First-principles data

Compound & Symmetry & Case & Theory & Remark & Result \\
\hline
BaCa2NSb & #123 & - & PW91 & doubtful: it includes the strain energy of another functional's geometry & E_form -0.93 eV/atom \\
Heusler MnNi2Sb & Fm-3m & (110) surface, 8.3 Å film & DFT-LDA & - & average nearest-neighbor distance 2.461 Å; film thickness (nucleus to nucleus) 7.189 Å; closest atom–atom distance 2.432 Å \\
HfSSe & #12 & atomically thin sheet, 2-layer-thick film & r²SCAN+D3(BJ) & - & effective mass of electrons 0.37 m0 \\
VB & #225 & (1 1 0) facet, 9.1 Å thick film & GGA-PBE & - & γ_surf 3.98 J m⁻² \\
LaNi2P2 & #139 & neutral P vacancy (V_P), pure-element reservoirs, 25-atom supercell & GGA-PBE & - & ΔEf 2.30 eV \\
CdCl2 & #166 & atomically thin sheet, 3-layer-thick film & DFT-LDA & - & IP 8.13 eV \\
PtPd2NiSiGe3 & Pm & - & GGA-PBE & doubtful: it includes the strain energy of another functional's geometry & E_form -0.43 eV/atom \\
SiO2 & Ima2 & neutral Si vacancy, 48-atom cell & r2SCAN meta-GGA & - & net spin magnetic moment per cell 4 μ_B; largest on-site spin moment 0.724 μ_B \\